{"compound": "SnHfCaSrO6", "space_group": "F-43m", "system": "fixed BaCaHfSnO6 cell", "method": "PBEsol", "calculated smallest direct gap [eV]": 3.588}
{"compound": "ordered W0.5Mo0.5O2", "space_group": "P-6m2", "method": "PBE", "hole mass (harmonic mean over directions) [m_e]": 0.508}
{"compound": "Lu2CoGe4", "space_group": "Cmcm", "method": "PBE", "largest spin moment on one atom [μB]": 0.000}
{"compound": "ordered Mg0.5Zn0.5O", "space_group": "R-3m", "system": "ε_biax = +2.4% in the (0001) plane, all other strains zero", "expt.": "Mg0.5Zn0.5O (alloy): band gap 4.5 eV (film)", "method": "SCAN", "calculated band gap [eV]": 3.00}